1. Ca3MoO6 [P21/c]: r²SCAN volume per atom 13 Å^3/atom